Simulation summary

formula  space group  system  method  remark  result
ZnInGaTe4  I-4  -  SOGGA  -  calculated band gap 0.92 eV
YMn2Ga2C  P4/mmm  -1% uniaxial strain along [100]  r2SCAN  -  electronic DOS in a window of about ±0.2 eV centered on the Fermi energy 0.360 states/eV per atom; spin polarisation near the Fermi level 36.90 %; maximum spin magnetic moment on a single atom 2.846 μB; elastic strain energy 0.973 meV atom⁻¹; longitudinal stress in uniaxial tension (+) or compression (−) -2.106 GPa
SrYAl4  F-43m  +1% biaxial strain in the (110) plane, other dimensions held  HSE06  without LO-TO splitting  highest Γ-point phonon frequency 331 cm-1
Mg6HfO8  Fm-3m  -  HSE06  -  calculated band gap 6.18 eV